Computed values

## CsBiHgBr6 in P312
r²SCAN+rVV10 results
avg. Bader charge (Cs): 0.87 e
avg. Bader charge (Bi): 1.54 e
avg. Bader charge (Hg): 0.80 e
avg. Bader charge (Br): -0.54 e

## Sr6Sn2N in Fm-3m
DFT (r2SCAN) results
avg. Bader charge (Sr): 1.24 e
avg. Bader charge (Sn): -2.51 e
avg. Bader charge (N): -1.99 e

## SrSn2F11 in Cmmm
DFT (r2SCAN) results
avg. Bader charge (Sr): 1.79 e
avg. Bader charge (Sn): 2.86 e
avg. Bader charge (F): -0.68 e

## Ca2MgMnSe4 in P2/m
DFT (r2SCAN) results
avg. Bader charge (Ca): 1.49 e
avg. Bader charge (Mg): 1.69 e
avg. Bader charge (Mn): 1.22 e
avg. Bader charge (Se): -1.47 e

## PtCu4Au3 in I4/mmm
DFT (r2SCAN) results
avg. Bader charge (Pt): -0.48 e
avg. Bader charge (Cu): 0.37 e
avg. Bader charge (Au): -0.33 e

## KBe2(BO3)F2 in R32
DFT (r2SCAN) results
avg. Bader charge (K): 0.91 e
avg. Bader charge (Be): 1.77 e
avg. Bader charge (B): 2.43 e
avg. Bader charge (O): -1.69 e
avg. Bader charge (F): -0.90 e

## Cs2BaInBr5 in Cmc2_1
r²SCAN+rVV10 results
avg. Bader charge (Cs): 0.85 e
avg. Bader charge (Ba): 1.55 e
avg. Bader charge (In): 0.68 e
avg. Bader charge (Br): -0.78 e

## LaNiIrGe2 in P4/nmm
DFT (r2SCAN) results
avg. Bader charge (La): 1.57 e
avg. Bader charge (Ni): -0.51 e
avg. Bader charge (Ir): -0.86 e
avg. Bader charge (Ge): -0.10 e